Simulation summary

compound  symmetry  case  theory  result
tetragonal Co₈Fe  I4/mmm  -1.6% [100] uniaxial strain  PET-OMat-S (machine-learned potential)  strain energy E_s 2.174 meV per atom; uniaxial stress σ (positive in tension) -4.079 GPa
monoclinic Ba₂LaNbO₆  C2/m  -3% [010] uniaxial strain  r2SCAN  strain energy E_s 7.109 meV per atom; uniaxial stress σ (positive in tension) -4.552 GPa
orthorhombic As₂Mg₂Zn  Ibam  -3% [001] uniaxial strain  PBEsol  strain energy E_s 3.024 meV per atom; uniaxial stress σ (positive in tension) -1.724 GPa
tetragonal Al₅Ni₄Ti  P4/mmm  (001) plane strained biaxially by +2%, remaining dimensions unchanged  SevenNet-0 (machine-learned potential)  strain energy E_s 10.66 meV per atom; mean in-plane stress σ_∥ (positive = tensile) 6.262 GPa
orthorhombic Cu₂GeTe₄Zn  Ama2  ε = +1.5% along [010], all other strain components zero  SG4  strain energy E_s 1.494 meV per atom; uniaxial stress σ (positive in tension) 1.260 GPa
orthorhombic BiCu₆SbSe₈  Amm2  (001) plane strained biaxially by +3.6%, remaining dimensions unchanged  PBEsol  strain energy E_s 23.16 meV per atom; mean in-plane stress σ_∥ (positive = tensile) 4.245 GPa
hexagonal As₂CdFr₂Zn  P6̄m2  (0001)-plane biaxial strain: +0.5%  r2SCAN  strain energy E_s 0.518 meV per atom; mean in-plane stress σ_∥ (positive = tensile) 0.479 GPa
antiperovskite Co₄N  -  +1% [001] uniaxial strain  PBEsol  strain energy E_s 1.167 meV per atom; uniaxial stress σ (positive in tension) 3.733 GPa